Within DFT (r2SCAN), the recoil ejection of O from the surface of bare α-quartz SiO2(0001), closed by siloxane bridges (kick 50° from the outward normal at a random open azimuth to the O atom, which has 2 O-Si bonds to the surface and is outermost, 1.44 nm² cell at 0 K) is found to have a mean length of its O-Si bonds to the surface (before the kick) of 1.61 Å, a Bader charge on the kicked O atom before the kick of -1.61 e and a pre-recoil average Bader net charge of the silicon atoms bonded to it of 3.22 e.